Simulation summary

## Ba2CaLi2N6Si2Sr (Cc, No. 9)
DD-r2SCANH with spin-orbit coupling results
excess of the least direct gap over the band gap by DD-r2SCANH: 0.01 eV

## HgPtS2 (P21/c)
DD-r2SCANH with spin-orbit coupling results
excess of the least direct gap over the band gap by DD-r2SCANH: 0.34 eV

## chalcopyrite Ga0.5Al0.5As (I-42d, No. 122)
DD-r2SCANH with spin-orbit coupling results
excess of the least direct gap over the band gap by DD-r2SCANH: 0.00 eV

## CaCdF6Rb2 (P4/mcc, No. 124)
DD-r2SCANH with spin-orbit coupling results
excess of the least direct gap over the band gap by DD-r2SCANH: 0.15 eV

## Ba3(PO4)2 (R-3m)
DD-r2SCANH with spin-orbit coupling results
excess of the least direct gap over the band gap by DD-r2SCANH: 0.04 eV

## SiS2F12 (R-3)
DD-r2SCANH results
excess of the least direct gap over the band gap by DD-r2SCANH: 0.28 eV

## SbS2 (C2/m)
DD-r2SCANH with spin-orbit coupling results
excess of the least direct gap over the band gap by DD-r2SCANH: 0.30 eV

## Ba4ClF12ISr3 (P-6, No. 174)
DD-r2SCANH with spin-orbit coupling results
excess of the least direct gap over the band gap by DD-r2SCANH: 0.00 eV

## PbS2Sr (I4_1/amd, No. 141)
DD-r2SCANH with spin-orbit coupling results
excess of the least direct gap over the band gap by DD-r2SCANH: 0.00 eV

## sodium ditungstate (Na2W2O7) (Cmce, No. 64)
DD-r2SCANH with spin-orbit coupling results
excess of the least direct gap over the band gap by DD-r2SCANH: 0.01 eV

## AlAsO6Si (P4_2nm, No. 102)
DD-r2SCANH with spin-orbit coupling results
excess of the least direct gap over the band gap by DD-r2SCANH: 0.00 eV

## LiInO2 (Pnma)
DD-r2SCANH with spin-orbit coupling results
excess of the least direct gap over the band gap by DD-r2SCANH: 0.01 eV